First-principles data

When cubic perovskite PbTiO₃ is calculated with LDA (VWN), the hole mass (harmonic mean over directions) is 0.415 m_e. Experiment gives BaMnO3 (hexagonal, P63/mmc) an ordered moment of 3 μB (for Mn, 1.8 K). When hexagonal BaMnO₃ (P6₃mc, No. 186) (ferromagnetic (0001) planes stacked antiferromagnetically) is calculated with DFT (PBEsol), the largest spin moment on one atom is 2.378 μB and the energy relative to the ferromagnetic start is -284.4 meV per Mn atom.